DFT results

We ran r2SCAN on Cu4AuZn5 (space group P4/mmm, no. 123) and found that its elastic constant (C11) is 145 GPa, its elastic constant (C12) is 133 GPa, its elastic constant (C13) is 127 GPa, its elastic constant (C33) is 157 GPa, its elastic constant (C44) is 83.5 GPa and its elastic constant (C66) is 89.7 GPa.
When Sr4LaMn5O13 (space group Pm, no. 6) is calculated with r²SCAN+U, the elastic constant (C44) is 92.3 GPa, the elastic constant (C55) is 77.1 GPa, the elastic constant (C66) is 86.8 GPa, the elastic constant (C15) is 6.1 GPa, the elastic constant (C25) is -7.2 GPa and the elastic constant (C35) is -14.6 GPa.
When Rb3InS3 (space group C2/m, no. 12) is calculated with r²SCAN+rVV10, the elastic constant (C44) is 10.9 GPa, the elastic constant (C55) is 13.9 GPa, the elastic constant (C66) is 4.6 GPa, the elastic constant (C15) is -3.9 GPa, the elastic constant (C25) is 0.8 GPa and the elastic constant (C35) is 3.5 GPa.
We ran r²SCAN+U on TiVMo2O6 (space group R3, no. 146) and found that its elastic constant (C11) is 285 GPa, its elastic constant (C12) is 149 GPa, its elastic constant (C13) is 155 GPa, its elastic constant (C33) is 261 GPa, its elastic constant (C44) is 101 GPa and its elastic constant (C14) is -13.5 GPa.
When NiCoMnSe3 (space group P21/m, no. 11) is calculated with r²SCAN+rVV10, the elastic constant (C11) is 39.4 GPa, the elastic constant (C12) is 17.5 GPa, the elastic constant (C13) is 21.3 GPa, the elastic constant (C22) is 91.5 GPa, the elastic constant (C23) is 16.9 GPa and the elastic constant (C33) is 69.8 GPa.
We ran r2SCAN on HgCd5O6 (space group C2/m) and found that its elastic constant (C44) is 27.0 GPa, its elastic constant (C55) is 37.6 GPa, its elastic constant (C66) is 39.6 GPa, its elastic constant (C15) is 7.2 GPa, its elastic constant (C25) is -1.0 GPa and its elastic constant (C35) is 2.7 GPa.
We ran r2SCAN on Mg3PdGa2Al3 (space group P-62m, no. 189) and found that its elastic constant (C11) is 111 GPa, its elastic constant (C12) is 51.2 GPa, its elastic constant (C13) is 73.3 GPa, its elastic constant (C33) is 76.2 GPa and its elastic constant (C44) is 37.5 GPa.
When La8Ir4Ag (space group C2/m, no. 12) is calculated with r2SCAN, the elastic constant (C46) is 1.1 GPa.
We ran r²SCAN+rVV10 on C16H8Ag2F6N2O4 (space group C2/c, no. 15) and found that its elastic constant (C11) is 37.3 GPa, its elastic constant (C12) is 15.5 GPa, its elastic constant (C13) is 15.9 GPa, its elastic constant (C22) is 21.5 GPa, its elastic constant (C23) is 15.4 GPa and its elastic constant (C33) is 20.0 GPa.
When CaAu4Si2 (space group Cmmm, no. 65) is calculated with r2SCAN, the elastic constant (C11) is 159 GPa, the elastic constant (C12) is 103 GPa, the elastic constant (C13) is 48.3 GPa, the elastic constant (C22) is 154 GPa, the elastic constant (C23) is 102 GPa and the elastic constant (C33) is 146 GPa.
When C16H16N2O10Zn (space group P1, no. 1) is calculated with r²SCAN+rVV10, the elastic constant (C11) is 35.1 GPa, the elastic constant (C12) is 27.9 GPa, the elastic constant (C13) is 22.4 GPa, the elastic constant (C22) is 68.9 GPa, the elastic constant (C23) is 20.3 GPa and the elastic constant (C33) is 32.8 GPa.
We ran r²SCAN+rVV10 on AsN2Se2 (space group C2/m, no. 12) and found that its elastic constant (C46) is 2.3 GPa.
When CaMgAg6 (space group Pmm2, no. 25) is calculated with r2SCAN, the elastic constant (C44) is 24.1 GPa, the elastic constant (C55) is 19.3 GPa and the elastic constant (C66) is 24.4 GPa.
When CsLiCrO4 (space group P21/c, no. 14) is calculated with r2SCAN, the elastic constant (C11) is 51.3 GPa, the elastic constant (C12) is 22.7 GPa, the elastic constant (C13) is 20.5 GPa, the elastic constant (C22) is 34.6 GPa, the elastic constant (C23) is 25.1 GPa and the elastic constant (C33) is 50.7 GPa.
We ran r²SCAN+rVV10 on La6ZnBi2 (space group P-62m) and found that its elastic constant (C11) is 69.3 GPa, its elastic constant (C12) is 29.8 GPa, its elastic constant (C13) is 33.9 GPa, its elastic constant (C33) is 69.2 GPa and its elastic constant (C44) is 28.7 GPa.
When Cs6Fe2O5 (space group Cm, no. 8) is calculated with r²SCAN+U+rVV10, the elastic constant (C46) is 7.8 GPa.
We ran r2SCAN on CuMgScS3 (space group P21/m, no. 11) and found that its elastic constant (C46) is 9.5 GPa.
When RhAl3 (space group P63/mmc, no. 194) is calculated with r2SCAN, the elastic constant (C11) is 260 GPa, the elastic constant (C12) is 153 GPa, the elastic constant (C13) is 46.8 GPa, the elastic constant (C33) is 322 GPa and the elastic constant (C44) is 58.6 GPa.
We ran r2SCAN on Ca4Pd3Si (space group Pmm2, no. 25) and found that its elastic constant (C11) is 55.6 GPa, its elastic constant (C12) is 42.1 GPa, its elastic constant (C13) is 35.3 GPa, its elastic constant (C22) is 77.9 GPa, its elastic constant (C23) is 37.7 GPa and its elastic constant (C33) is 72.1 GPa.
We ran r2SCAN on MnNi3 (space group R-3m, no. 166) and found that its elastic constant (C11) is 319 GPa, its elastic constant (C12) is 142 GPa, its elastic constant (C13) is 93.7 GPa, its elastic constant (C33) is 383 GPa, its elastic constant (C44) is 76.6 GPa and its elastic constant (C14) is -12.1 GPa.
When AgSb2F12 (space group P-1, no. 2) is calculated with r²SCAN+rVV10, the elastic constant (C24) is 2.1 GPa, the elastic constant (C25) is -1.4 GPa, the elastic constant (C26) is 0.8 GPa, the elastic constant (C34) is 2.5 GPa, the elastic constant (C35) is -0.7 GPa and the elastic constant (C36) is -3.4 GPa.
We ran r²SCAN+rVV10 on La6OsCl10 (space group P-1, no. 2) and found that its elastic constant (C44) is 19.4 GPa, its elastic constant (C55) is 16.4 GPa, its elastic constant (C66) is 10.7 GPa, its elastic constant (C14) is 2.9 GPa, its elastic constant (C15) is -1.0 GPa and its elastic constant (C16) is -5.2 GPa.
When K3SbTe3 (space group P213, no. 198) is calculated with r²SCAN+rVV10, the elastic constant (C11) is 24.9 GPa, the elastic constant (C12) is 7.4 GPa and the elastic constant (C44) is 6.9 GPa.
When CsCl-type AgF is calculated with r2SCAN (remark: elastically unstable), the elastic constant (C11) is 131 GPa, the elastic constant (C12) is 76.2 GPa and the elastic constant (C44) is -1.8 GPa.